DFT results

formula  system  theory  remark  result
amorphous Ga-Zn mixed oxide with a molar Ga-to-Zn ratio of 1:2  O atom (neighbours Ga at 1.89 Å (which has 4 O), Ga at 1.92 Å (4 O), Zn at 2.04 Å (4 O), Zn at 2.06 Å (4 O)), defect-free, quenched sample 3, 1 eV broadening, energy scale calibrated to ZnO's measured peak  LAK with a full core hole on r²SCAN geometries  not checked against measurements; a learned potential made the glass  absorption cross-section at the only O K-edge peak 1.47 Mb
amorphous InGaZnO4 of low density (5.24 g/cm³)  O atom (of a hydroxyl; neighbours Ga at 1.88 Å (which has 4 O), Zn at 2.17 Å (4 O); H at 0.972 Å; 0.97 Å from the defect) at interstitial H (charge +1; as a hydroxyl; nearest metals Ga at 2.4 Å, Zn at 2.7 Å, Zn at 2.9 Å, Zn at 2.9 Å and Ga at 3.1 Å), 1 eV broadening, energy scale calibrated to ZnO's measured peak  r²SCAN with a full core hole  not checked against measurements; a learned potential made the glass  absorption cross-section at the only O K-edge peak 1.61 Mb
amorphous In-Zn mixed oxide with a molar In-to-Zn ratio of 1:5  O atom (neighbours Zn at 1.94 Å (which has 4 O), Zn at 1.99 Å (4 O), Zn at 2.10 Å (5 O), In at 2.15 Å (6 O); 3.1 Å from the defect) at an O vacancy (charge +2; the missing O was bonded to 4 Zn; nearest metals Zn at 2.2 Å, Zn at 2.2 Å, Zn at 2.3 Å, Zn at 2.6 Å and In at 2.9 Å), 1 eV broadening, energy scale calibrated to ZnO's measured peak  r²SCAN with half a core hole  not checked against measurements; a learned potential made the glass  oxygen K-edge photoabsorption cross section at peak 1 of 2 1.13 Mb; O K-edge absorption cross section at the 2nd of 2 peaks 0.79 Mb
amorphous In-Ga oxide (In:Ga = 1:2)  O atom (neighbours Ga at 1.87 Å (which has 4 O), Ga at 1.88 Å (4 O), Ga at 1.91 Å (4 O)), defect-free, quenched sample 5, 1 eV broadening, energy scale calibrated to ZnO's measured peak  r²SCAN with half a core hole  not checked against measurements; a learned potential made the glass  oxygen K-edge photoabsorption cross section at peak 1 of 3 1.13 Mb; O K-edge absorption cross section at the 2nd of 3 peaks 1.25 Mb; O K-edge XANES intensity at the top of peak 3 of 3 (as a cross section) 1.21 Mb
amorphous multicomponent oxide with In, Ga and Zn cations in a mole ratio of 3:1:1  O atom (neighbours Zn at 1.91 Å (which has 4 O), In at 2.04 Å (4 O), In at 2.11 Å (5 O); 2.33 Å from the defect) at an O vacancy (charge 0; the missing O was bonded to 2 In and 2 Zn; nearest metals Zn at 1.5 Å, In at 1.9 Å, In at 2.3 Å, Zn at 2.3 Å and Zn at 3.5 Å), 1 eV broadening, energy scale calibrated to ZnO's measured peak  r²SCAN with a full core hole  not checked against measurements; a learned potential made the glass; it may ionize in a larger cell  oxygen K-edge photoabsorption cross section at peak 1 of 3 1.00 Mb; O K-edge absorption cross section at the 2nd of 3 peaks 0.50 Mb; O K-edge XANES intensity at the top of peak 3 of 3 (as a cross section) 0.44 Mb
amorphous In-Ga-Zn oxide (In:Ga:Zn = 1:4:1)  O atom (neighbours Ga at 1.96 Å (which has 5 O), Ga at 1.96 Å (5 O), In at 2.22 Å (5 O)), defect-free, quenched sample 1, 1 eV broadening, energy scale calibrated to ZnO's measured peak  LAK with a full core hole on r²SCAN geometries  not checked against measurements; a learned potential made the glass  oxygen K-edge photoabsorption cross section at peak 1 of 3 1.03 Mb; O K-edge absorption cross section at the 2nd of 3 peaks 0.71 Mb; O K-edge XANES intensity at the top of peak 3 of 3 (as a cross section) 0.71 Mb
amorphous In-Zn mixed oxide with a molar In-to-Zn ratio of 1:2  O atom (neighbours Zn at 2.00 Å (which has 4 O), Zn at 2.03 Å (5 O), In at 2.13 Å (5 O), In at 2.19 Å (5 O)), defect-free, quenched sample 3, 1 eV broadening, energy scale calibrated to ZnO's measured peak  LAK with a full core hole on r²SCAN geometries  not checked against measurements; a learned potential made the glass  oxygen K-edge photoabsorption cross section at peak 1 of 4 1.04 Mb; O K-edge absorption cross section at the 2nd of 4 peaks 0.78 Mb; O K-edge XANES intensity at the top of peak 3 of 4 (as a cross section) 0.48 Mb; absolute height of the 4th of 4 oxygen K-edge XAS peaks 0.41 Mb
non-crystalline In2O3  O atom (neighbours In at 2.11 Å (which has 5 O), In at 2.19 Å (6 O), In at 2.31 Å (6 O), In at 2.34 Å (6 O), In at 2.62 Å (6 O); 2.44 Å from the defect) at an O vacancy (charge +2; the missing O was bonded to 3 In; nearest metals In at 2.2 Å, In at 2.3 Å, In at 2.4 Å, In at 3.1 Å and In at 3.2 Å), 1 eV broadening, energy scale calibrated to ZnO's measured peak  r²SCAN with half a core hole  not checked against measurements; a learned potential made the glass  oxygen K-edge photoabsorption cross section at peak 1 of 3 1.30 Mb; O K-edge absorption cross section at the 2nd of 3 peaks 1.09 Mb; O K-edge XANES intensity at the top of peak 3 of 3 (as a cross section) 0.45 Mb
amorphous multicomponent oxide with In, Ga and Zn cations in a mole ratio of 1:3:6  O atom (neighbours Zn at 1.96 Å (which has 4 O), Zn at 2.00 Å (4 O), Zn at 2.05 Å (4 O), Zn at 2.19 Å (4 O), In at 2.60 Å (6 O)), defect-free, quenched sample 5, 1 eV broadening, energy scale calibrated to ZnO's measured peak  LAK with a full core hole on r²SCAN geometries  not checked against measurements; a learned potential made the glass  oxygen K-edge photoabsorption cross section at peak 1 of 2 1.15 Mb; O K-edge absorption cross section at the 2nd of 2 peaks 0.51 Mb
amorphous multicomponent oxide with In, Ga and Zn cations in a mole ratio of 1:2:1  O atom (neighbours Ga at 1.83 Å (which has 4 O), Zn at 1.97 Å (5 O), In at 2.05 Å (5 O); 3.6 Å from the defect) at an O vacancy (charge 0; the missing O was bonded to 2 Ga and 2 Zn; nearest metals Ga at 1.3 Å, Zn at 1.8 Å, Zn at 2.0 Å, Ga at 2.4 Å and Ga at 3.2 Å), 1 eV broadening, energy scale calibrated to ZnO's measured peak  r²SCAN with a full core hole  not checked against measurements; a learned potential made the glass; includes a lasting rearrangement of the glass  oxygen K-edge photoabsorption cross section at peak 1 of 4 1.09 Mb; O K-edge absorption cross section at the 2nd of 4 peaks 0.95 Mb; O K-edge XANES intensity at the top of peak 3 of 4 (as a cross section) 0.50 Mb; absolute height of the 4th of 4 oxygen K-edge XAS peaks 0.38 Mb